DFT results

When a Re_Si center in β-Si3N4 (charge +1, spin 1, about Cs symmetry, nucleus: Si with 4 N at 1.71 to 1.75 Å, 3.15 Å from the atom with the most spin) is calculated with HSE06 hybrid DFT (remark: the isotropic part lacks core polarization), the weakest principal silicon-29 hyperfine coupling is -8.45 MHz, the intermediate-magnitude principal value of the ²⁹Si hyperfine tensor is -8.58 MHz and the ²⁹Si HF tensor principal value A_ii (largest in magnitude) is -12.3 MHz.